Computed values

[Boltzmann transport with scattering in proportion to the density of states (r²SCAN's bands fitted to HSE06's, with spin-orbit coupling)] RbKCu2H4 (C2), temperature: 600, bands: hse06, doping: 21: Seebeck coefficient with 10²¹ electrons per cm³ at 600 K, with scattering in proportion to the density of states = -17 μV/K, Seebeck coefficient with 10²¹ holes per cm³ at 600 K, with scattering in proportion to the density of states = 113 μV/K
[scattering in proportion to the density of states in r²SCAN with spin-orbit coupling] rhombohedral Sb2Te3 (R-3m), temperature: 600, doping: 21: Seebeck coefficient with 10²¹ electrons per cm³ at 600 K, with scattering in proportion to the density of states = -2 μV/K, Seebeck coefficient with 10²¹ holes per cm³ at 600 K, with scattering in proportion to the density of states = -6 μV/K